Simulation summary

## Zr2Hf2S7Se (Cm)
r2SCAN+D3(BJ) results
hole mass (harmonic mean over directions): 0.489 m_e

## GaCrSe3 (P2_1/m), two-dimensional (2D) nanosheet, 1-layer
rVV10 results
hole mass (harmonic mean over directions): 0.610 m_e
largest spin moment on one atom: 2.930 μB

## Al4PAsSb2 (P3m1)
r2SCAN results
hole mass (harmonic mean over directions): 0.289 m_e

## Ga3AlAu4Zr4 (P-43m)
PBEsol results
hole mass (harmonic mean over directions): 0.271 m_e
shear modulus (Hill average): 53.80 GPa
Young's modulus (Hill average): 141.8 GPa
highest zone-centre vibration of the computed cell: 288.1 cm⁻¹
energy of mixing from ZrAuGa and ZrAuAl in the F-43m structure: -0.101 meV/atom
Poisson's ratio (Hill average): 0.318

## TaOI2 (C2/m)
LDA results
remark: doubtful
hole mass (harmonic mean over directions): 1.280 m_e

## Pt2HfS3Se3 (Cm), two-dimensional (2D) nanosheet, 3-layer
rVV10 results
hole mass (harmonic mean over directions): 0.251 m_e

## NiFr2H4 (I4/mmm)
PBEsol results
remark: doubtful
hole mass (harmonic mean over directions): 6.281 m_e

## Al8GaInAs8Sb2 (C2)
PBEsol results
remark: doubtful
hole mass (harmonic mean over directions): 0.196 m_e